We ran r²SCAN+rVV10 on the reaction Mo(CO)6 → Mo(CO)5* + CO at a full inhibitor layer of trichloro(propyl)silane (bound by Si(nPr)Cl3 + H* → SiC3H7Cl2* + HCl; 2.6 per nm²) on amorphous Si3N4 with 4.3 NH2 and 4.3 NH per nm² (1.16 nm² cell) (remark: one patch of a glass that a learned potential made; the slab has a lower form) and found that its interatomic distance between the reacting molybdenum and nitrogen atoms at the transition state is 2.85 Å and its interatomic distance between the reacting molybdenum and carbon atoms at the transition state is 3.01 Å.
We ran r²SCAN+rVV10 on the reaction [C5H14NSi]* + Mo(NtBu)2(NMe2)2 → NMe2* + [C5H14NSi]Mo(NtBu)2(NMe2)* (Mo(NtBu)2(NMe2)2 = bis(tert-butylimido)bis(dimethylamido)molybdenum) at a full inhibitor layer of (dimethylamino)trimethylsilane (bound by SiMe3(NMe2) → SiC5H14N* + ½ H2; 2.0 per nm²) on clean Mo(110) (1.54 nm² supercell) and found that its d(Mo–N)_TS, shortest of 3 reacting pairs is 2.43 Å and its r_TS(Mo–N), longest of 3 reacting contacts is 2.92 Å.